Calculated properties

At the r²SCAN level, CsBrF4 [C2/c, monoclinic] shows an electron mass (at 3° from the normal to the bc plane) of 3.9 m_e, an electron mass (at 3° from c) of 16 m_e and an electron mass (along b) of 17 m_e.

At the r²SCAN level, BiAu3O6 [C2/m, monoclinic] shows an electron mass (at 7° from [10−1]) of 0.54 m_e, an electron mass (along b) of 0.95 m_e and an electron mass (at 28° from the normal to the ab plane) of 2.3 m_e.

At the r²SCAN level, Sn3BrF5 [P21/c, monoclinic] shows an electron mass (at 4° from a) of 0.66 m_e, an electron mass (at 4° from the normal to the ab plane) of 0.99 m_e and an electron mass (along b) of 1.0 m_e.

According to r2SCAN+U, CuCoF4 [Cmmm, orthorhombic] has an electron mass (along b) of 1.8 m_e, an electron mass (along c) of 2.6 m_e and an electron mass (along a) of 3.0 m_e.

According to r2SCAN+rVV10, Sr3AsP [C2/c, monoclinic] has an electron mass (along b) of 0.27 m_e, an electron mass (at 7° from the normal to the bc plane) of 0.28 m_e and an electron mass (at 7° from c) of 0.29 m_e.

According to r²SCAN, SrF2 [Pnma] has an electron mass (along a) of 0.48 m_e, an electron mass (along b) of 0.50 m_e and an electron mass (along c) of 0.53 m_e.

At the r2SCAN+rVV10 level, CuHgMnSnSe4 [I-4, tetragonal] shows an electron mass (in the ab plane) of 0.61 m_e and an electron mass (along c) of 3.0 m_e.

According to r²SCAN, Li4Ca2ThAs4 [Immm, orthorhombic] has an electron mass (along b) of 0.18 m_e, an electron mass (along a) of 0.24 m_e and an electron mass (along c) of 43 m_e.

At the r2SCAN+U level, Mn3WO6 [R3, rhombohedral] shows an electron mass (in the ab plane) of 1.4 m_e and an electron mass (along c) of 3.9 m_e.

According to r²SCAN, Na6SeO6 [R-3, rhombohedral] has an electron mass (in the ab plane) of 0.46 m_e and an electron mass (along c) of 0.38 m_e.

According to r²SCAN, Zn2Fe2OTe3 [P-4m2, tetragonal] has an electron mass (in the ab plane) of 2.6 m_e and an electron mass (along c) of 0.96 m_e.

At the r2SCAN+U+rVV10 level, CsMnMoCl6 [P312, trigonal] shows an electron mass (in the ab plane) of 10 m_e and an electron mass (along c) of 7.6 m_e.